| crystal | case | theory | remark | result |
|---|---|---|---|---|
| hydrogenated a-Si containing 10 atomic percent hydrogen (represented by H12Si108) | reaction Si-H + HCl → Si-Cl + H2 of one molecule with one Si-H bond, at one 1.5 Å bond picked for a low product, with the attacked Si bonded to 1 H and 3 Si, and the leaving H to 1 Si, at the transition state | r2SCAN+rVV10 | a learned potential made the glass | imaginary wavenumber with the rest of the glass held still 600 cm-1; distance from the attacked Si to the leaving H 1.77 Å; distance from the attacked Si to the molecule's Cl 2.94 Å; distance from the molecule's Cl to the transferred H 1.75 Å; distance from the leaving H to the transferred H 0.87 Å |
| non-crystalline InGaZnO4 | reaction In-O + H2S → In-SH + H-O of one molecule with one In-O bond, at one 2.19 Å bond picked as typical, with the attacked In bonded to 6 O, and the leaving O to 4 In at angles of 108°, 112° and 139° to the bond, at the transition state | r2SCAN+rVV10 | a learned potential made the glass; other bonds change too; the attacked bond doesn't fully break | imaginary wavenumber with the rest of the glass held still 219 cm-1; distance from the attacked In to the leaving O 2.38 Å; distance from the attacked In to the molecule's S 2.71 Å; distance from the molecule's S to the transferred H 1.37 Å; distance from the leaving O to the transferred H 1.64 Å |
| P-doped silica glass (PSG, atomic P/Si = 1/8, Si32P4O74 supercell) | reaction P-O + CH3OH → P-OCH3 + H-O of one molecule with one P-O bond, at one 1.59 Å bond picked for a low product, with the attacked P bonded to 4 O, and the leaving O to 2 P at an angle of 132° to the bond, at the transition state | r2SCAN+rVV10 | the glass is a bond-switching model; the highest of 2 saddles; the H passes by way of another atom; a higher saddle may lie on the way | imaginary wavenumber with the rest of the glass held still 1028 cm-1; distance from the attacked P to the leaving O 1.61 Å; distance from the attacked P to the molecule's O 1.94 Å; distance from the molecule's O to the transferred H 1.21 Å; distance from the leaving O to the transferred H 2.91 Å |
| organosilicate glass (SiCOH) with CH3/Si = 1/3 (Si30C10O55H30 model) | reaction Si-O + CH3OH → Si-OCH3 + H-O of one molecule with one Si-O bond, at one 1.64 Å bond picked as typical, with the attacked Si bonded to 3 O and 1 C, and the leaving O to 2 Si at an angle of 132° to the bond, at the transition state | r2SCAN+rVV10 | the glass is a bond-switching model | imaginary wavenumber with the rest of the glass held still 824 cm-1; distance from the attacked Si to the leaving O 1.95 Å; distance from the attacked Si to the molecule's O 1.80 Å; distance from the molecule's O to the transferred H 1.14 Å; distance from the leaving O to the transferred H 1.27 Å |
| non-crystalline As2Se3 | reaction Se-Se + HCl → Se-Cl + H-Se of one molecule with one Se-Se bond, at one 2.33 Å bond picked as typical, with the attacked Se bonded to 1 Se and 1 As, and the leaving Se to 1 Se and 1 As at an angle of 108° to the bond, at the transition state | r2SCAN+rVV10 | a learned potential made the glass; the highest of 2 saddles; a higher saddle may lie on the way | imaginary wavenumber with the rest of the glass held still 35 cm-1; distance from the attacked Se to the leaving Se 2.43 Å; distance from the attacked Se to the molecule's Cl 3.60 Å; distance from the molecule's Cl to the transferred H 2.49 Å; distance from the leaving Se to the transferred H 1.49 Å |
| amorphous SiBCN containing 8 atomic percent hydrogen (modeled as Si28B24N54C8H10) | reaction B-C + HBr → B-Br + H-C of one molecule with one B-C bond, at one 1.57 Å bond picked as typical, with the attacked B bonded to 2 N and 1 C, and the leaving C to 2 B and 2 Si at angles of 108°, 113° and 114° to the bond, at the transition state | r2SCAN+rVV10 | the glass is a bond-switching model; other bonds change too | imaginary wavenumber with the rest of the glass held still 829 cm-1; distance from the attacked B to the leaving C 1.76 Å; distance from the attacked B to the molecule's Br 2.17 Å; distance from the molecule's Br to the transferred H 1.74 Å; distance from the leaving C to the transferred H 1.44 Å |
| amorphous La2Hf2O7 | reaction Hf-O + NH3 → Hf-NH2 + H-O of one molecule with one Hf-O bond, at one 1.99 Å bond picked for a low product, with the attacked Hf bonded to 5 O, and the leaving O to 2 Hf and 2 La at angles of 95°, 124° and 127° to the bond, at the transition state | r2SCAN+rVV10 | a learned potential made the glass; other bonds change too; the attacked bond doesn't fully break; a higher saddle may lie on the way | imaginary wavenumber with the rest of the glass held still 616 cm-1; distance from the attacked Hf to the leaving O 2.12 Å; distance from the attacked Hf to the molecule's N 2.44 Å; distance from the molecule's N to the transferred H 1.30 Å; distance from the leaving O to the transferred H 1.16 Å |